Computed values

wurtzite GaN with 50% Sc on the cation sublattice, Ga₂₄Sc₂₄N₄₈ SQS (one configuration), (0001) film strained biaxially by 0%, homogeneous +P to -P or reverse switching through the layered hexagonal structure / r2SCAN+rVV10 (remark: this method missed its lab check; real films switch at far lower fields) / intrinsic E_c from the steepest slope of the path (forward) 15.6 MV/cm / intrinsic coercive field from max. dE/dP along the path, backward switching 15.5 MV/cm
bare Pt(111), one impact of a neutral 14.3 eV Xe atom, incident at 45° from the normal, on a line that passes 0.88 Å from Pt at the top and 1.29 Å from Pt at the top, slab at 0 K, at the moment of the greatest force on the projectile / PBEsol on r2SCAN geometries (remark: not checked against measurements; one trajectory, not a mean) / E_pot relative to the resting slab plus the isolated projectile 6.21 eV
gaseous Ni(CO)(CNMe)⁺, doublet, cation of: carbonyl(methyl isocyanide)nickel / ωB97X-D3(BJ) / zero point energy (ZPE) 1.522 eV
CH2CHOH adsorbed on Ir(111) / optB88-vdW//rev-vdW-DF2 (remark: the same calculation in rev-vdW-DF2 missed its lab check on binding energies) / ΔG_ads (harmonic approximation, 200 °C, 10 Pa) -0.07 eV / ΔG_ads (harmonic approximation, 300 °C, 10 Pa) 0.22 eV / ΔG_ads (harmonic approximation, 400 °C, 10 Pa) 0.50 eV
clean Cu(100) single-crystal surface, ordered monolayer of the thiol C11H24OS (R-SH → RS* + ½ H2, R = 11-hydroxyundecyl) / r2SCAN+rVV10 on rev-vdW-DF2 geometries (remark: not checked against measurements; without the metal adatoms that real thiolates bind; a small difference, which magnifies errors) / reaction energy ΔE_r per molecule inserted into the monolayer (from 3.94 to 4.51 molecules/nm², negative if downhill) -2.1 eV / reaction energy ΔE_r per molecule inserted into the monolayer (from 4.51 to 5.26 molecules/nm², negative if downhill) -2.7 eV
appearance of H⁺ from gaseous GeH₃F under electron impact (co-products: GeH₂F + 2 e⁻) / B2GP-PLYP-D3(BJ)//ωB97X-D3(BJ) (remark: not checked against measurements) / reaction threshold energy from thermochemistry at 0 K 17.10 eV
SiBr₃Cl adsorbed on the (110) facet of tetragonal-phase MoSi₂ terminated by molybdenum and silicon / rev-vdW-DF2 / ΔZPE of adsorption -0.01 eV / total net Bader charge summed over the adsorbate atoms -0.82 e / Δφ on adsorption at 1.25 nm² per adsorbate 0.60 eV / harmonic ν_max of the adsorbate 484 1/cm
a-Ga-Zn-O (cation ratio Ga:Zn = 1:1), Zn atom (neighbours O at 1.88, 1.97 and 2.01 Å; nearest metal Zn at 2.81 Å; 1.7 Å from the defect) at an O vacancy (charge +1; the missing O was bonded to 1 Ga and 3 Zn; nearest metals Zn at 1.6 Å, Zn at 1.7 Å, Zn at 2.4 Å, Ga at 3.1 Å and Ga at 3.3 Å) / HSE06 on r2SCAN geometries (remark: a learned potential made the glass; this form is never the stable one in HSE06) / local s spin magnetization inside the PAW sphere 0.065 electrons / p component of the local spin magnetization in the PAW sphere 0.063 electrons / n_d↑ − n_d↓ in the atom's PAW sphere 0.006 electrons
Cu_4 cluster on α-cristobalite SiO₂(101) (4.9 Si-H/nm²), putative global minimum, unreacted with the surface / PBEsol (remark: the same calculation in r2SCAN+rVV10 missed its lab check; rests on an intact structure that is metastable against reacting with the surface) / binding energy per atom relative to isolated adatoms (positive = bound) 1.98 eV / detachment energy of one atom to an isolated adatom 3.18 eV / energy per atom relative to the bulk metal 1.88 eV / per-atom atomisation energy of the adsorbed cluster into gas-phase atoms, leaving the clean slab 2.19 eV / fragmentation energy, N → 2 + 2 atoms, both fragments adsorbed 1.68 eV
Ru(0001), with a quarter layer of O in hcp hollows (2×2), C atom (in C7H9; bonded to H and 2 C, and to Ru of the surface; C-C 1.46 Å, C-surface Ru 2.15 Å) of the adsorbed product of the step Ru(EtCp)2 → Ru(EtCp)* + EtCp*, coverage 0.99 per nm² / r2SCAN ΔSCF on r2SCAN+rVV10 geometries (remark: its lab check passed, but had no case like this; the product may have lower forms) / binding energy E_b of the carbon 1s level with respect to the Fermi energy after calibration to one experimental line 283.65 eV
SnO₂ (space group P42/mnm) with 2.08% of the Sn atoms replaced by Sb (5.7×10²⁰ cm⁻³), periodic neutral impurities, r2SCAN lattice of the undoped host, spin-orbit coupling neglected / TASK on r2SCAN geometries (remark: not checked against measurements) / Fermi level referenced to the CBM in the charged, jellium-compensated undoped cell with as many conduction electrons 0.829 eV
4H-SiC, interstitial Rh, total spin moment of 1 μB in the 0 charge state and 0 μB in the -1 charge state / r2SCAN / generalised configuration coordinate offset ΔQ between the 0 and -1 charge states 3.85 amu^½ Å / ΔR_max between charge states 0 and -1 0.38 angstrom
dissociative ionization of gaseous Ir(OH)₃ to Ir(OH)₂⁺ + OH + 2e⁻ by electron impact / CCSD(T)//ωB97X-D3(BJ) (remark: not checked against measurements; includes a large, rough spin-orbit shift) / reaction threshold energy from thermochemistry at 0 K 11.70 eV
gas-phase dissociative ionization e⁻ + SnH2(NMe2) → SnH2 + NMe2⁺ + 2 e⁻ / ωB97M-V//ωB97X-D3(BJ) (remark: not checked against measurements; a ground state's spin is unsure; the ion is taken intact, though it has a lower isomer) / reaction threshold energy from thermochemistry at 0 K 10.37 eV
transition state for formation of Rh(SiHCl₂)(CO)₂ and HCl from RhCl(CO)₂ and SiH₂Cl₂ by homogeneous vapor-phase silylation, step 1 of the 2-step singlet mechanism / ωB97X-D3(BJ) / d(Rh–Cl) for the bond broken by the reaction 2.30 angstrom / Mayer bond order of the reaction's scissile Rh–Cl bond 0.78 / d(H–Si) for the bond broken by the reaction 1.53 angstrom / Mayer bond order of the reaction's scissile H–Si bond 0.65 / rhodium–silicon distance for the bond that the reaction forms 2.78 angstrom / Mayer bond order of the Rh–Si bond formed in the reaction 0.28
Cd-doped layered hexagonal ZnO (4.17% of cation sites, layers held flat), 0 GPa, Zn₄₆Cd₂O₄₈ quasirandom supercell, single configuration / PBEsol (remark: not checked against measurements) / energy relative to the wurtzite-type (B4) structure 120.7 meV per formula unit